Q: What does RPBE give for C54 TiSi2 (Fddd)?
A: The change in relaxed volume from rev-vdW-DF2's is 2.1 %.

Q: What does transition-state theory on rev-vdW-DF2//r²SCAN+rVV10 give for the reaction [C2H5O]* + Ru(tmm)(CO)3 → [C2H5O]Ru(tmm)(CO)2* + CO (Ru(tmm)(CO)3 = tricarbonyl(trimethylenemethane)ruthenium) at a full inhibitor layer of ethanol (bound by EtOH + OH* → C2H5O* + H2O; 4.1 per nm²) on amorphous TiO2 with 4.1 OH/nm² (10 Pa gas pressure, 1.46 nm² cell) (remark: not checked against measurements; an unconfirmed saddle; one patch of a glass that a learned potential made; with estimated vibrations)?
A: The Arrhenius activation energy of the reaction from the adsorbed state (250 °C) is 1.70 eV, the log10 of the rate constant of the reaction from the adsorbed state in s⁻¹ (250 °C) is -3.6, the log10 of the reverse rate constant in s⁻¹ (250 °C) is 9.7 and the log10 of the reaction probability per collision (250 °C) is -16.5.

Task: estimate the HSE06 on r²SCAN+rVV10 geometries result for polar Pca2₁ ZrO2 containing Y on 6.25% of cation sites together with compensating O-site vacancies on 1.56% of O sites (on a (001) polar-phase template at +3% epitaxial strain, in its own energetically favored orientation, one Zr30Y2O63 quasirandom configuration) (remark: not checked against measurements).
Answer: highest filled level relative to the polar Pca21 film's (aligned at the anions) -0.02 eV and lowest empty level relative to the polar Pca21 film's (aligned at the anions) 0.04 eV

Q: What does scalar-relativistic r²SCAN give for an isolated pair of neutral Ru and Sb atoms (lowest electronic state found, the interaction energy over the bare nuclei's repulsion) (remark: not checked against measurements)?
A: The screening function (0.35 Å apart) is 0.0938, the screening function (0.4 Å apart) is 0.0738, the screening function (0.45 Å apart) is 0.0598, the screening function (0.5 Å apart) is 0.0494, the screening function (0.6 Å apart) is 0.0339 and the screening function (0.7 Å apart) is 0.0227.